Simulation summary

compound & space group & system & theory & remark & hole mass (harmonic mean over directions) [m_e] \\
\hline
Ta$_{2}$Se$_{5}$ & Pmmn, No. 59 & under biaxial strain of -1% in the (001) plane & HSE06+D3 & doubtful & 0.678 \\
ordered H$_{3}$In$_{0.5}$Ga$_{0.5}$NF$_{3}$ & Cm, No. 8 & (001) biaxial strain, ε$_{∥}$ = +2%, ε$_{⊥}$ = 0 & DFT-PBEsol & doubtful & 4.405 \\